Rh(acac)(cod) adsorbed on Rh(111) precovered with 2.5 CH3 per nm², 1.57 nm² cell, acac: acetylacetonate, cod: 1,5-cyclooctadiene; rev-vdW-DF2 (remark: the layer rearranges into a higher form than its reference, and a lower one may exist; the search may have missed a lower arrangement of the layer); longest Rh-C bond length in the adsorbate 2.14 Å